DFT results

compound; symmetry; case; method; surface energy σ [J/m²]
YScCr2O8 (100); I-4m2; thickness t = 3.5 Å; r²SCAN; 0.69
ordered Mg0.5Cd0.25Hg0.25Se (11-20); P3m1; thickness t = 4.3 Å; r²SCAN; 0.33
ZrTi4Co (110); P4/mmm; thickness t = 6.3 Å; PBEsol; 1.91
Co3Zn (10-10); R-3m; thickness t = 6.5 Å; PET-OMat-S (machine-learned potential); 1.89